Simulation summary

orthorhombic VAlB (Cmcm, #63) | r2SCAN | calculated band gap Eg: 0.00 eV
Tl3TcO5 (Pmma) | r2SCAN | calculated minimum vertical gap between the valence and conduction bands: 0.90 eV
tetragonal RbCaRh4P4 (P4/mmm, #123) | r2SCAN | density: 5.96 g/cm³ | cohesive energy: 4.73 eV/atom | density of states at the Fermi energy: 0.42 per eV per atom
Cs2Al2Sb2O7 (P-3m1) | HSE06 | V/N: 20.1 A^3/atom
TlCdF3 (Pm-3m) | PBE | heat of formation: -2.02 eV/atom
monoclinic CmBO3 (P2_1/m, #11) | r2SCAN+rVV10 | heat of formation: -3.21 eV/atom
cubic Y3Sn (Pm-3m, #221) | PBE | heat of formation: -0.41 eV/atom
monoclinic ZnP2O6 (P2_1, #4) | r2SCAN | calculated band gap Eg: 5.77 eV
tetragonal LiNi2MnO4 (I4/mcm, #140) | r2SCAN+U | density: 5.69 g/cm³ | ΔE vs. competing phases: 70 meV/atom | density of states at the Fermi energy: 0.09 per eV per atom
tetragonal CsSrSF (P4/nmm, #129) | r2SCAN | V/N: 27.4 A^3/atom
monoclinic KSb(AsO4)2 (C2/m, #12) | r2SCAN | calculated band gap Eg: 2.90 eV
orthorhombic SnO·2H2O (Cmc2_1, #36) | HSE06 | calculated band gap Eg: 3.52 eV
hexagonal YHCl2 (P6_3/mmc, #194) | rev-vdW-DF2 | exfoliation energy normalised by in-plane area: 13.1 meV/Å²
rhombohedral Rb3I2 (R32, #155) | rev-vdW-DF2 | V/N: 59.9 A^3/atom
cubic CaHgZrF6 (F-43m, #216) | r2SCAN | heat of formation: -3.56 eV/atom
Li3Zn2PN4 (I-42m) | r2SCAN | net spin moment: 0.00 Bohr magnetons per atom
orthorhombic LaCrSe3 (Pnma, #62) | r2SCAN | spin polarisation of the current along its most favourable direction: 0.0 % | largest altermagnetic band splitting: 0.00 eV | avg. altermagnetic splitting ΔE_avg: 0.000 eV | energy gain of the most stable altermagnetic configuration over the lowest non-altermagnetic one: -8.2 meV per magnetic atom
monoclinic Ni3GeP2 (Cc, #9) | r2SCAN | density: 6.80 g/cm³ | ΔE vs. competing phases: 13 meV/atom | cohesive energy: 4.51 eV/atom | density of states at the Fermi energy: 0.33 per eV per atom
orthorhombic HfCr6Be6 (Immm, #71) | r2SCAN | V/N: 11.6 A^3/atom
Cs2PbSn (Cmm2) | r2SCAN | calculated band gap Eg: 0.70 eV
monoclinic Be2CrF6 (C2/m, #12), transition: Néel | PBE force theorem | Curie-Weiss temperature ΘCW from force-theorem exchange parameters: -984 K
orthorhombic Sr2Ta2O7 (Cmc2_1, #36) | r2SCAN | net spin moment: 0.00 Bohr magnetons per atom
YO(OH) (P-421m) | PBE | density: 4.72 g/cm³ | ΔE vs. competing phases: -8 meV/atom | cohesive energy: 5.82 eV/atom
orthorhombic MoOsSi (Pnma, #62), treated as non-magnetic | r2SCAN | V/N: 14.2 A^3/atom
tetragonal RhBC4N4 (I-4m2, #119) | r2SCAN | calculated band gap Eg: 1.93 eV
FeOs2Be3 (P63/mmc) | PBE | density: 12.70 g/cm³ | ΔE vs. competing phases: -1 meV/atom | cohesive energy: 5.69 eV/atom | density of states at the Fermi energy: 0.71 per eV per atom
LaAc3Fe4O12 (P42/mmc) | r2SCAN+U | highest magnetic moment on any atom: 3.91 Bohr magnetons | magnetization: 0.00 T | ferromagnetic stabilization energy relative to the lowest competing magnetic order: -271 meV per magnetic atom
tetragonal NiPuO2(OH)4·2H2O (I4, #79) | r2SCAN+rVV10 | heat of formation: -1.42 eV/atom
AlCrV2O6 (R3) | r2SCAN+U | highest magnetic moment on any atom: 2.35 Bohr magnetons | magnetization: 0.12 T | ferromagnetic stabilization energy relative to the lowest competing magnetic order: -28.4 meV per magnetic atom
cubic AcHg2In (Fm-3m, #225) | r2SCAN | heat of formation: -0.53 eV/atom
orthorhombic GaTi2TaO8 (Pmmm, #47) | r2SCAN | V/N: 10.7 A^3/atom
rhombohedral Rh3PdSi4 (R3, #146), treated as non-magnetic | r2SCAN | B0: 229 GPa